Calculated properties

When Ba2NiThO6 (#225) is calculated with r²SCAN+U, the volume is 14.4 Å³ per atom.

When InVMoO7 (#148) is calculated with r²SCAN, the volume is 18.9 Å³ per atom.

We ran r²SCAN on CaMgMnN2 (#164) and found that its density is 3.80 g/cm³, its energy above competing phases is 39 meV/atom and its cohesive energy is 4.17 eV/atom.

We ran PBE on BaPt4B4 (I4/m) and found that its density is 12.34 g/cm³, its energy above competing phases is 62 meV/atom, its cohesive energy is 5.85 eV/atom and its states at Fermi level is 0.20 per eV per atom.

We ran PBE on VO2 (vanadium dioxide) (#205) and found that its formation energy is -2.11 eV per atom. Experiment gives V2O4 (P21/c) a formation enthalpy of -342 kcal/mol (298 K).

We ran r²SCAN+U on VTcCl6 (P312) and found that its volume is 24.6 Å³ per atom.

When MgC2O4 (magnesium oxalate) (#14) is calculated with DD-r²SCANH, the calculated band gap is 7.54 eV.

When AgSrTeF (#129) is calculated with HSE06, the calculated least direct gap is 2.30 eV.

When ordered Rb0.5K1.5S (#99) is calculated with r²SCAN, the formation energy is -1.20 eV per atom.

When Mn2SnO6 (P42/mnm) is calculated with r²SCAN, the magnetic moment is 0.00 μB per atom.

When Gd2LuPt2 (P4/mbm) is calculated with r²SCAN, the bulk modulus is 95 GPa.

We ran HSE06 on SrZrTeSe2 (Pnma) and found that its calculated band gap is 0.45 eV.

When BeAl2O4 (P-3m1) is calculated with r²SCAN, the shear modulus is 151.7 GPa and the Young's modulus is 372 GPa. In the lab, BeAl2O4 (Pnma) shows a Young's modulus of 446 GPa. In the lab, BeAl2O4 (olivine, Pnma) shows a shear modulus of 158.58 GPa (298 K, Hill average from single-crystal constants, ultrasonic pulse).

We ran r²SCAN on Si3O6N2 (#42) and found that its formation energy is -2.46 eV per atom.

When Sc3CBi (#221) is calculated with PBE, the magnetic moment is 0.00 μB per atom.

When MnPd2Ga4 (P42/mmc) is calculated with r²SCAN, the magnetic moment is 0.00 μB per atom.